Simulation summary

Within DFT-r2SCAN, a neutral tantalum antisite on the titanium site (Ta_Ti) in Ta2TiC3 (space group #164) (48-atom host supercell) is found to have an average nearest-neighbor outward relaxation at the defect site of 0.011 Å and a maximum change in position of a host atom of 0.024 Å.

A neutral Sc-on-Hf antisite in ScHf2B6 (space group P-31m) (27-atom cell) was studied in DFT-r2SCAN, where its average nearest-neighbor outward relaxation at the defect site equals 0.001 Å and its maximum change in position of a host atom equals 0.008 Å.

A neutral silicon antisite on the germanium site (Si_Ge) in Si4C3Ge (space group #6) (32-atom host supercell) was studied in DFT-r2SCAN, where its average nearest-neighbor outward relaxation at the defect site equals -0.024 Å and its maximum change in position of a host atom equals 0.027 Å.

A neutral antimony antisite on the tellurium site (Sb_Te) (site 5 of 9) in InSb5Te9 (space group #1) (30-atom host supercell) was studied in r²SCAN+D3(BJ), where its average nearest-neighbor outward relaxation at the defect site equals -0.083 Å and its maximum change in position of a host atom equals 0.120 Å.

A neutral Ca-on-Co antisite in CaLaCo4 (space group F-43m) (24-atom cell) was studied in DFT-r2SCAN, where its average nearest-neighbor outward relaxation at the defect site equals 0.204 Å and its maximum change in position of a host atom equals 0.442 Å.

Within DFT-r2SCAN, a neutral vacancy on the ruthenium sublattice (V_Ru) in CaRu2P2 (space group #139) (25-atom host supercell) is found to have an average nearest-neighbor outward relaxation at the defect site of -0.077 Å and a maximum change in position of a host atom of 0.103 Å.

A neutral barium antisite on the calcium site (Ba_Ca) in BaCaMgZn (space group #216) (32-atom host supercell) was studied in DFT-r2SCAN, where its average nearest-neighbor outward relaxation at the defect site equals 0.133 Å and its maximum change in position of a host atom equals 0.134 Å.

Within DFT-PBEsol, a neutral platinum antisite on the gallium site (Pt_Ga) in FePt2Ga (space group #139) (32-atom host supercell) is found to have an average nearest-neighbor outward relaxation at the defect site of 0.004 Å and a maximum change in position of a host atom of 0.102 Å.

Within DFT-r2SCAN, a neutral P vacancy (site 1 of 3) in InAl5P3Sb3 (space group P3m1) (48-atom cell) is found to have an average nearest-neighbor outward relaxation at the defect site of -0.313 Å and a maximum change in position of a host atom of 0.972 Å.

Within DFT-r2SCAN, a neutral vacancy on the tellurium sublattice (V_Te) in HgZn3Se3Te (space group #156) (32-atom host supercell) is found to have an average nearest-neighbor outward relaxation at the defect site of -0.369 Å and a maximum change in position of a host atom of 0.712 Å.

Within DFT-r2SCAN, a neutral vacancy on the rubidium sublattice (V_Rb) in CsRbLi4Sb2 (space group #25) (32-atom host supercell) is found to have an average nearest-neighbor outward relaxation at the defect site of -0.002 Å and a maximum change in position of a host atom of 0.159 Å.

A neutral vacancy on the carbon sublattice (V_C) (site 2 of 2) in Ti5NbC2N4 (space group #156) (48-atom host supercell) was studied in DFT-r2SCAN, where its average nearest-neighbor outward relaxation at the defect site equals 0.079 Å.

Within DFT-r2SCAN, a neutral Ni vacancy (site 2 of 3) in Ca2MnNi4As3 (space group P-4m2) (30-atom cell) (remark: not the ground state) is found to have an average nearest-neighbor outward relaxation at the defect site of 0.012 Å and a maximum change in position of a host atom of 0.084 Å.

A neutral Hf vacancy (site 1 of 4) in a sheet of Hf4TiSSe9 (30-atom cell) was studied in DFT-r2SCAN (remark: doubtful: the cell, or its vacuum, may be too small for this result), where its average nearest-neighbor outward relaxation at the defect site equals 0.102 Å and its maximum change in position of a host atom equals 0.715 Å.

A neutral titanium antisite on the germanium site (Ti_Ge) in TiGeO4 (space group #18) (24-atom host supercell) was studied in DFT-HSE06, where its average nearest-neighbor outward relaxation at the defect site equals 0.037 Å and its maximum change in position of a host atom equals 0.044 Å.

A neutral indium antisite on the zirconium site (In_Zr) in ZrIn6 (space group #225) (28-atom host supercell) was studied in DFT-r2SCAN, where its average nearest-neighbor outward relaxation at the defect site equals 0.013 Å and its maximum change in position of a host atom equals 0.013 Å.

A neutral vacancy on the zinc sublattice (V_Zn) (site 1 of 2) in MgZn6O7 (space group #146) (28-atom host supercell) was studied in DFT-r2SCAN, where its average nearest-neighbor outward relaxation at the defect site equals 0.202 Å and its maximum change in position of a host atom equals 0.207 Å.

A neutral vacancy on the oxygen sublattice (V_O) (site 2 of 3) in Ba3Rh2O7 (space group #139) (24-atom host supercell) was studied in DFT-r2SCAN, where its average nearest-neighbor outward relaxation at the defect site equals -0.110 Å and its maximum change in position of a host atom equals 0.181 Å.

Within DFT-r2SCAN, a neutral Ge vacancy (site 1 of 3) in Ge2Si (space group C2221) (24-atom cell) is found to have an average nearest-neighbor outward relaxation at the defect site of 0.005 Å and a maximum change in position of a host atom of 0.737 Å.

A neutral vacancy on the germanium sublattice (V_Ge) (site 3 of 3) in ScGe3 (space group #63) (32-atom host supercell) was studied in DFT-r2SCAN, where its average nearest-neighbor outward relaxation at the defect site equals 0.049 Å and its maximum change in position of a host atom equals 0.205 Å.

A neutral Ag-on-Sc antisite in ScHfAg4 (space group P4/mmm) (24-atom cell) was studied in DFT-r2SCAN, where its average nearest-neighbor outward relaxation at the defect site equals -0.006 Å and its maximum change in position of a host atom equals 0.011 Å.

Within DFT-r2SCAN, a neutral vacancy on the titanium sublattice (V_Ti) (site 3 of 3) in Ti3Ta2NbRu6 (space group #107) (24-atom host supercell) is found to have an average nearest-neighbor outward relaxation at the defect site of -0.008 Å and a maximum change in position of a host atom of 0.076 Å.

A neutral indium antisite on the scandium site (In_Sc) in ScInSe2 (space group #166) (28-atom host supercell) was studied in DFT-r2SCAN, where its average nearest-neighbor outward relaxation at the defect site equals 0.041 Å and its maximum change in position of a host atom equals 0.058 Å.

A neutral titanium antisite on the niobium site (Ti_Nb) in Ti2NbCo3 (space group #74) (24-atom host supercell) was studied in DFT-r2SCAN, where its average nearest-neighbor outward relaxation at the defect site equals -0.019 Å and its maximum change in position of a host atom equals 0.161 Å.